DFT results

crystal	symmetry	experiment	theory	remark	calculated band gap [eV]
IrSr$_3$KO$_6$	R-3c	-	HSE06	-	1.31
In$_3$Sb	Pmmm	-	HSE06	-	0.00
Ba$_3$GeS$_5$	I4/mcm	Ba3GeS5 (orthorhombic, Pnma): band gap 3.0 eV (single crystal)	HSE06	-	2.74
AlGaCoO$_4$	P4$_1$	-	HSE06	-	3.63
Hf$_2$N$_2$S	P6$_3$/mmc	-	HSE06	-	1.77
Pd2AgAu5	Pbam	-	HSE06	-	0.00
GaLaF$_6$	R-3m	-	r2SCAN	-	5.79
Ga$_2$InTe$_4$	P-42m	-	r2SCAN+rVV10	-	0.00
Ti$_4$Ce$_3$SrO$_{12}$	Pm	-	HSE06	-	0.47
VNaFr$_2$F$_6$	C2/m	-	r2SCAN+U	-	1.75
Mg8PdIn2	I4/mmm	-	r2SCAN	-	0.00
AlGa$_5$La$_{12}$	Immm	-	r2SCAN	-	0.00
RbK3Zn2H8	P-3m1	-	HSE06	-	4.26
Sn$_2$PbSe$_2$S	Fmm2	-	r2SCAN+rVV10	-	0.19
Rb$_8$Br$_5$Cl$_3$	R-3m	-	r2SCAN+rVV10	-	4.97
Ta2Pt9Ag	P4/mmm	-	r2SCAN	-	0.00
SnSi2S6	C2/c	-	HSE06	-	2.72
Li3NpO4	I4/mmm	-	HSE06	-	3.06
SnCoCu$_6$S$_8$	F-43m	-	HSE06	-	0.00
MnAg$_2$Cs$_2$Br$_6$	R-3m	-	HSE06	-	2.80
Rb6BrCl2F3	C2/m	-	HSE06	-	5.69
NpInNaCl$_6$	P-31c	-	r2SCAN+U	-	1.45
skutterudite Ir$_2$Sn$_3$Se$_3$	-	-	GW (G0W0 from r2SCAN)	-	1.13
HgNa$_2$Rb$_3$F$_9$	P-3m1	-	HSE06	-	0.48
CaMoN2	P63/mmc	-	HSE06	-	0.47
VCoMg$_{14}$O$_{16}$	Pmmm	-	HSE06	-	2.45
Er2CdS4	Fd-3m	optical gap 1.8 eV (spinel, approximate, optical absorption)	HSE06	4f levels left out	2.10
Ba2SnS4	P21/m	-	HSE06	-	3.17
CuRb$_6$F$_{12}$	R-3	-	HSE06	-	3.02
PtCa$_6$O$_8$	Fm-3m	-	HSE06	-	3.59
Ag$_2$PdN$_4$O$_8$	P2$_1$/c	-	r2SCAN	-	2.17
La4GePTe2	P2/m	-	r2SCAN+rVV10	-	0.00